triclinic Cr3 O9 Sr4 (P1, No. 1) by r2SCAN+U => density 5.16 g/cm3
CaMnSb2 (P4/nmm) by r2SCAN+rVV10 => density 5.49 g/cm3; vs expt.: CaMnSb2 (SrZnSb2 type, Pnma): density 5.43 g/cm³ (single crystal, X-ray density, X-ray diffraction)
tetragonal Hf1 Ni2 Sn2 (P4/nmm, No. 129) by DFT-r2SCAN => density 9.84 g/cm3
MgZn2Ga5 (Immm) by DFT-r2SCAN => density 5.85 g/cm3
monoclinic Ba2 F8 Y1 (C2/m, No. 12) by DFT-r2SCAN => density 5.14 g/cm3
orthorhombic In2 Ir1 (Fddd, No. 70) by DFT-r2SCAN => density 11.7 g/cm3
hexagonal Cu1 Pd3 (P6_3/mmc, No. 194) by DFT-r2SCAN => density 11.2 g/cm3
La2IrPt4Ga3 (P-4m2) by DFT-r2SCAN => density 12.6 g/cm3